Calculated properties

gas-phase reaction W(NMe2)5 → WH(NMe2)4 + MeN=CH2 | transition-state theory on r²SCAN-D4//PBE0-D3(BJ) (remark: not checked against measurements; the saddle lies below the separated products) | decadic logarithm of k∞ in s⁻¹ at a temperature of 200 °C: -0.4 | decadic logarithm of k∞ in s⁻¹ at a temperature of 300 °C: 2.1 | decadic logarithm of k∞ in s⁻¹ at a temperature of 400 °C: 3.8
gas-phase reaction Lu(OtBu)3 → Lu(OH)(OtBu)2 + Me2C=CH2 | transition-state theory on PBE0-D3(BJ) (remark: not checked against measurements) | decadic logarithm of k∞ in s⁻¹ at a temperature of 200 °C: -16.7 | decadic logarithm of k∞ in s⁻¹ at a temperature of 300 °C: -11.5 | decadic logarithm of k∞ in s⁻¹ at a temperature of 400 °C: -7.8